At the the study of a defect (r²SCAN, against HSE06's band edges) level, Cu on Zn's site in Mg2ZnTeS2 (space group Cmc21) shows a defect's formation energy in mid-gap, under the growth that favours it of 0.45 eV.
At the the study of a defect (r²SCAN, against HSE06's band edges) level, As on Se's site in CaMg3Se4 (space group P-3m1) shows a defect's formation energy in mid-gap, under the growth that favours it of 0.54 eV.
At the the study of a defect (r²SCAN+rVV10, against HSE06's band edges) level, an interstitial H atom in Sn2TeI2 (space group R-3m) shows a defect's formation energy in mid-gap, under the growth that favours it of 1.49 eV.
According to the study of a defect (r²SCAN+rVV10, against HSE06's band edges), C on N's site in Cs2(N3)I (space group I4/mmm) has a defect's formation energy in mid-gap, under the growth that favours it of 1.67 eV.
At the the study of a defect (r²SCAN+rVV10, against HSE06's band edges) level, an interstitial H atom in Hg3Si4O8 (space group R-3m) shows a defect's formation energy in mid-gap, under the growth that favours it of 1.05 eV.
At the the study of a defect (r²SCAN+rVV10, against HSE06's band edges) level, an interstitial H atom in YSiTe3 (space group R-3) shows a defect's formation energy in mid-gap, under the growth that favours it of 1.56 eV.
According to the study of a defect (r²SCAN, against HSE06's band edges), Sb on Te's site in Si4Te5Se3 (space group I-4c2) has a defect's formation energy in mid-gap, under the growth that favours it of 1.49 eV.
At the the study of a defect (r²SCAN+rVV10, against HSE06's band edges) level, interstitial H in Cu3Hg2I7 (space group C2221) shows a defect's formation energy in mid-gap, under the growth that favours it of 1.87 eV.
At the the study of a defect (r²SCAN, against HSE06's band edges, with one trapped carrier's self-interaction removed) level, a substitutional B impurity at the Si site in chalcopyrite MgSiP2 (space group I-42d) shows a defect's formation energy in mid-gap, under the growth that favours it of 1.79 eV.
At the the study of a defect (r²SCAN, against HSE06's band edges) level, a substitutional K impurity at the Ba site in Ba2PdO3 (space group Immm) shows a defect's formation energy in mid-gap, under the growth that favours it of 0.21 eV.